formula, symmetry, system, method, remark, result
AlN, F-43m, "ISF lying in the (111) plane, repeated every 50 Å", r2SCAN meta-GGA, not checked against measurements, calculated narrowing of the energy gap E_g 0.169 eV; valence band edge shift with respect to the perfect crystal 0.143 eV; conduction band offset relative to the perfect crystal (positive upward) -0.026 eV
CdS, P63mc, "extrinsic stacking fault on (0001), repeated every 51 Å", TASK on r2SCAN geometries, not checked against measurements, calculated narrowing of the energy gap E_g 0.054 eV; valence band edge shift with respect to the perfect crystal 0.018 eV; conduction band offset relative to the perfect crystal (positive upward) -0.036 eV
GaSb, F-43m, "(110) antiphase boundary, repeated every 30 Å", TASK on r2SCAN geometries, not checked against measurements, calculated narrowing of the energy gap E_g 0.214 eV; valence band edge shift with respect to the perfect crystal 0.196 eV; conduction band offset relative to the perfect crystal (positive upward) -0.018 eV
AlSb, F-43m, "antiphase boundary on (110), under 3% compressive strain along the plane's normal, counting the work against that constant stress, repeated every 30 Å", TASK on r2SCAN geometries, not checked against measurements, calculated narrowing of the energy gap E_g 0.434 eV; valence band edge shift with respect to the perfect crystal 0.342 eV; conduction band offset relative to the perfect crystal (positive upward) -0.092 eV
ZnTe, F-43m, "ISF lying in the (111) plane, repeated every 49 Å", TASK on r2SCAN geometries, not checked against measurements; a shift away from the gap comes only from the repetition, calculated narrowing of the energy gap E_g -0.001 eV; valence band edge shift with respect to the perfect crystal 0.007 eV; conduction band offset relative to the perfect crystal (positive upward) 0.008 eV
AlAs, F-43m, "(110) antiphase boundary, after sliding sideways from the ideal structure, under 2% tensile biaxial strain in the plane, repeated every 30 Å", r2SCAN meta-GGA, not checked against measurements, calculated narrowing of the energy gap E_g 0.512 eV; valence band edge shift with respect to the perfect crystal 0.428 eV; conduction band offset relative to the perfect crystal (positive upward) -0.085 eV
CdSe, P63mc, "inversion domain boundary of the type IDB* on (10-10), after sliding sideways from the ideal structure, repeated every 30 Å", r2SCAN meta-GGA, not checked against measurements; a shift away from the gap comes only from the repetition, calculated narrowing of the energy gap E_g -0.015 eV; valence band edge shift with respect to the perfect crystal 0.003 eV; conduction band offset relative to the perfect crystal (positive upward) 0.018 eV
InP, F-43m, "coherent twin boundary on (111), a rotation twin, under 3% compressive strain along the plane's normal, counting the work against that constant stress, repeated every 36 Å", r2SCAN meta-GGA, not checked against measurements; a shift away from the gap comes only from the repetition, calculated narrowing of the energy gap E_g -0.018 eV; valence band edge shift with respect to the perfect crystal -0.006 eV; conduction band offset relative to the perfect crystal (positive upward) 0.012 eV
BN, F-43m, "antiphase boundary on (110), after sliding sideways from the ideal structure, under 2% compressive biaxial strain in the plane, repeated every 30 Å", r2SCAN meta-GGA, not checked against measurements, calculated narrowing of the energy gap E_g 1.172 eV; valence band edge shift with respect to the perfect crystal 1.135 eV; conduction band offset relative to the perfect crystal (positive upward) -0.037 eV
GaAs, F-43m, "twin lamella three spacings thick on (111), both faces together, repeated every 59 Å", TASK on r2SCAN geometries, not checked against measurements; a shift away from the gap comes only from the repetition, calculated narrowing of the energy gap E_g 0.006 eV; valence band edge shift with respect to the perfect crystal 0.015 eV; conduction band offset relative to the perfect crystal (positive upward) 0.009 eV
BAs, F-43m, "ISF lying in the (111) plane, under 3% tensile strain along the plane's normal, counting the work against that constant stress, repeated every 48 Å", HSE06 on r2SCAN geometries, not checked against measurements; a shift away from the gap comes only from the repetition, calculated narrowing of the energy gap E_g 0.003 eV; valence band edge shift with respect to the perfect crystal 0.040 eV; conduction band offset relative to the perfect crystal (positive upward) 0.038 eV
Ge, Fd-3m, "ISF lying in the (111) plane, under 3% compressive strain along the plane's normal, counting the work against that constant stress, repeated every 45 Å", HSE06 on r2SCAN geometries, not checked against measurements; a shift away from the gap comes only from the repetition, calculated narrowing of the energy gap E_g 0.098 eV; valence band edge shift with respect to the perfect crystal -0.029 eV; conduction band offset relative to the perfect crystal (positive upward) -0.127 eV
SiC, F-43m, "(110) antiphase boundary, after sliding sideways from the ideal structure, repeated every 30 Å", TASK on r2SCAN geometries, not checked against measurements; a shift away from the gap comes only from the repetition; not converged with the faults' spacing, calculated narrowing of the energy gap E_g 0.968 eV; valence band edge shift with respect to the perfect crystal 0.992 eV; conduction band offset relative to the perfect crystal (positive upward) 0.024 eV
PbS, Fm-3m, "coherent twin boundary through the anions on (111), repeated every 31 Å", TASK on r2SCAN geometries, not checked against measurements, calculated narrowing of the energy gap E_g 0.066 eV; valence band edge shift with respect to the perfect crystal 0.030 eV; conduction band offset relative to the perfect crystal (positive upward) -0.035 eV
InN, P63mc, "I3 (T2) stacking fault on (0001), repeated every 52 Å", HSE06 on r2SCAN geometries, -, calculated narrowing of the energy gap E_g 0.072 eV; valence band edge shift with respect to the perfect crystal 0.042 eV; conduction band offset relative to the perfect crystal (positive upward) -0.030 eV; calculated band gap of the unfaulted crystal 0.679 eV
Si, Fd-3m, "coherent (111) twin boundary, repeated every 34 Å", r2SCAN meta-GGA, not checked against measurements; a shift away from the gap comes only from the repetition, calculated narrowing of the energy gap E_g -0.012 eV; valence band edge shift with respect to the perfect crystal 0.028 eV; conduction band offset relative to the perfect crystal (positive upward) 0.040 eV
ZnO, P6₃mc, "(0001) intrinsic stacking fault with ...ABABCBCB... stacking, repeated every 50 Å", TASK on r2SCAN geometries, not checked against measurements, calculated narrowing of the energy gap E_g 0.030 eV; valence band edge shift with respect to the perfect crystal 0.016 eV; conduction band offset relative to the perfect crystal (positive upward) -0.014 eV
ZnSe, F-43m, "intrinsic stacking fault on (111), under 2% compressive biaxial strain in the plane, repeated every 46 Å", r2SCAN meta-GGA, not checked against measurements; a shift away from the gap comes only from the repetition, calculated narrowing of the energy gap E_g -0.002 eV; valence band edge shift with respect to the perfect crystal 0.005 eV; conduction band offset relative to the perfect crystal (positive upward) 0.007 eV
GaN, P6₃mc, "(0001) intrinsic stacking fault with ...ABABCBCB... stacking, under 2% compressive biaxial strain in the plane, repeated every 50 Å", HSE06 on r2SCAN geometries, not checked against measurements, calculated narrowing of the energy gap E_g 0.018 eV; valence band edge shift with respect to the perfect crystal 0.007 eV; conduction band offset relative to the perfect crystal (positive upward) -0.011 eV; calculated band gap of the unfaulted crystal 3.307 eV
BeO, P6₃mc, "(0001) intrinsic stacking fault with ...ABABCBCB... stacking, under 2% tensile biaxial strain in the plane, repeated every 50 Å", HSE06 on r2SCAN geometries, not checked against measurements, calculated narrowing of the energy gap E_g 0.031 eV; valence band edge shift with respect to the perfect crystal 0.009 eV; conduction band offset relative to the perfect crystal (positive upward) -0.022 eV; calculated band gap of the unfaulted crystal 9.124 eV
InAs, P6₃mc, "(10-10) inversion domain boundary with the IDB* structure, repeated every 30 Å", HSE06 on r2SCAN geometries, not checked against measurements; a shift away from the gap comes only from the repetition, calculated narrowing of the energy gap E_g -0.032 eV; valence band edge shift with respect to the perfect crystal -0.011 eV; conduction band offset relative to the perfect crystal (positive upward) 0.021 eV
CdTe, F-43m, "ISF lying in the (111) plane, under 3% compressive strain along the plane's normal, counting the work against that constant stress, repeated every 51 Å", HSE06 on r2SCAN geometries, not checked against measurements; a shift away from the gap comes only from the repetition, calculated narrowing of the energy gap E_g -0.016 eV; valence band edge shift with respect to the perfect crystal -0.008 eV; conduction band offset relative to the perfect crystal (positive upward) 0.009 eV
BeSe, F-43m, "ISF lying in the (111) plane, repeated every 51 Å", HSE06 on r2SCAN geometries, a shift away from the gap comes only from the repetition, calculated narrowing of the energy gap E_g -0.015 eV; valence band edge shift with respect to the perfect crystal 0.018 eV; conduction band offset relative to the perfect crystal (positive upward) 0.034 eV
AlP, F-43m, "inclusion of four hexagonally stacked layers on (111), both faces together, repeated every 51 Å", HSE06 on r2SCAN geometries, not checked against measurements; a shift away from the gap comes only from the repetition, calculated narrowing of the energy gap E_g 0.018 eV; valence band edge shift with respect to the perfect crystal 0.061 eV; conduction band offset relative to the perfect crystal (positive upward) 0.043 eV
ZnS, P63mc, "inversion domain boundary of the type IDB* on (10-10), after sliding sideways from the ideal structure, repeated every 30 Å", TASK on r2SCAN geometries, not checked against measurements; a shift away from the gap comes only from the repetition, calculated narrowing of the energy gap E_g -0.020 eV; valence band edge shift with respect to the perfect crystal 0.000 eV; conduction band offset relative to the perfect crystal (positive upward) 0.020 eV